First-principles data

CoNiAl (I41md), Ge substituting for Al (next to 2 Al, 6 Co and 4 Ni), 12.5% Ge by optB88-vdW -> density of states within about 0.4 eV of the Fermi energy 1.150 states/eV per atom, spin polarization near E_F -38.85 %, M_tot per cell 7.482 Bohr magnetons, maximum local spin moment 1.019 Bohr magnetons
monoclinic ScIBr (P21/m), Se_Br center, 1 out of 8 by r2SCAN+D3(BJ)+SOC -> density of states within about 0.4 eV of the Fermi energy 0.684 states/eV per atom
orthorhombic Mg6Pd5Sn (Immm) by optPBE-vdW -> density of states within about 0.4 eV of the Fermi energy 0.334 states/eV per atom
orthorhombic Be8Hf3Zr (Fmmm) by optB86b-vdW -> density of states within about 0.4 eV of the Fermi energy 0.615 states/eV per atom
hexagonal Zr2V3Ru (P63/mmc), Hf_Zr center, 1 out of 12 by BLYP -> density of states within about 0.4 eV of the Fermi energy 1.077 states/eV per atom
monoclinic Ti5Zn2Ga5 (C2/m), Ta_Ti center (next to 6 Ga, 2 Ti and 4 Zn), 10% Ta substitution by AM05 -> density of states within about 0.4 eV of the Fermi energy 0.589 states/eV per atom
trigonal V10Ge7 (P-31m) by HISS -> density of states within about 0.4 eV of the Fermi energy 0.444 states/eV per atom
Ba2MgAg2 (P4/mbm) by v2-sregTM -> density of states within about 0.4 eV of the Fermi energy 0.754 states/eV per atom
hexagonal Sr5As3 (P63/mcm), Zr_Sr center (14-fold site), 1 out of 30 by DFT-r2SCAN -> density of states within about 0.4 eV of the Fermi energy 0.339 states/eV per atom
rhombohedral Zn13Al2 (R-3m), V_Zn^0 center (9-fold site), 30 atoms/cell by vdW-DF2 -> density of states within about 0.4 eV of the Fermi energy 0.314 states/eV per atom
Ti6Sn2O (P-3m1), neutral Sn interstitial, 27-atom cell by r2SCAN+rVV10 -> density of states within about 0.4 eV of the Fermi energy 0.793 states/eV per atom
trigonal Mn4FeGe3 (P-31m), Fe_Ge^0 center, 32 atoms/cell by DFT-r2SCAN -> density of states within about 0.4 eV of the Fermi energy 0.428 states/eV per atom, spin polarization near E_F -21.52 %, M_tot per cell 63.64 Bohr magnetons, maximum local spin moment 3.715 Bohr magnetons
triclinic AgCu3In (P-1), V_In^0 center, 30 atoms/cell by rev-vdW-DF2 -> density of states within about 0.4 eV of the Fermi energy 0.324 states/eV per atom
La5Sn3O (P63/mcm), C substituting for O, 1 in 4 by DFT (LDA) -> density of states within about 0.4 eV of the Fermi energy 0.724 states/eV per atom
L12 PdCu3 (Pm-3m), Cr_Pd center, 1 out of 8 by r2SCAN+rVV10 -> density of states within about 0.4 eV of the Fermi energy 0.361 states/eV per atom, spin polarization near E_F 5.63 %, M_tot per cell 4.602 Bohr magnetons, maximum local spin moment 3.599 Bohr magnetons
MgHfNi2 (P4/mmm) by optPBE-vdW -> density of states within about 0.4 eV of the Fermi energy 0.708 states/eV per atom
hexagonal AuAg5 (P-62m) by vdW-DF-cx -> density of states within about 0.4 eV of the Fermi energy 0.276 states/eV per atom
hexagonal Zr5Pb3P (P63/mcm), O_P center, 1 out of 4 by DFT-HSE06 -> density of states within about 0.4 eV of the Fermi energy 0.414 states/eV per atom
tetragonal Sr2Pd4Ge3Si (P-4m2) by HSEsol -> density of states within about 0.4 eV of the Fermi energy 0.414 states/eV per atom
ScGe (P21/m) by DFT (LDA) -> density of states within about 0.4 eV of the Fermi energy 0.534 states/eV per atom
Y2GaSi2 (P4/mbm), neutral Ga vacancy, 30-atom cell by r2SCAN+SOC -> density of states within about 0.4 eV of the Fermi energy 0.338 states/eV per atom
rhombohedral Au2Ag2In (R3m), Au_Ag^0 center (next to 9 Ag and 3 Au), 35 atoms/cell by r2SCAN+D3(BJ)-ATM -> density of states within about 0.4 eV of the Fermi energy 0.304 states/eV per atom
tetragonal ScCu2O4 (I41/a), H_i^0 center, 28 atoms/cell by r2SCAN+D3(BJ)-ATM -> density of states within about 0.4 eV of the Fermi energy 0.196 states/eV per atom, spin polarization near E_F 83.97 %, M_tot per cell 5 Bohr magnetons, maximum local spin moment 0.596 Bohr magnetons
Sc3PtAu2In3 (P31m), Mg substituting for In, 1 in 9 by DFT-r2SCAN -> density of states within about 0.4 eV of the Fermi energy 0.487 states/eV per atom